Simulation summary

r²SCANh predicts that Lu2W3O12 in Pba2 has a net magnetic moment μ of 0.0 μB/atom. r²SCAN predicts that AlTi$_7$N$_8$ in Fm-3m has a net magnetic moment μ of 0.0 μB/atom. r²SCAN predicts that Hf$_2$BAs in P6$_3$/mmc has a net magnetic moment μ of 0.0 μB/atom. r²SCAN predicts that Mg$_4$P$_6$N$_{12}$Te in I-43m has a net magnetic moment μ of 0.0 μB/atom. r²SCAN predicts that CaY$_2$S$_3$ in P-3m1 has a net magnetic moment μ of 0.0 μB/atom. r²SCAN predicts that NaNpSbO$_6$ in P312 (remark: the magnetic order is undecided) has a net magnetic moment μ of 0.1 μB/atom. rev-vdW-DF2 gives Pb$_3$AuSbS$_5$ in Cm a net magnetic moment μ of 0.0 μB/atom. HSE gives La2HfO5 in Pnma a net magnetic moment μ of 0.0 μB/atom. r²SCAN predicts that Rb2Si2O5 in C2/c has a net magnetic moment μ of 0.0 μB/atom. r²SCAN gives WRhPt in Imm2 a net magnetic moment μ of 0.0 μB/atom. r²SCAN predicts that TaO$_2$Br in Cmcm has a net magnetic moment μ of 0.0 μB/atom. r²SCAN predicts that Ba$_3$Pd$_2$S in Cmmm has a net magnetic moment μ of 0.0 μB/atom.